{"compound": "twofold-coordinated O with a dangling bond (bonded to two Hf) near the a-HfO2/monolayer-MoS2 interface", "system": "1.2 Å deep in a-HfO2, measured from interface 2", "method": "TASK", "remark": "one site in one model; a metastable level in HSE06; the defect moves or rebonds away from this site; the same calculation in HSE06 missed its lab check", "(+1/0) charge transition level above the VBM of monolayer MoS2 [eV]": 0.49}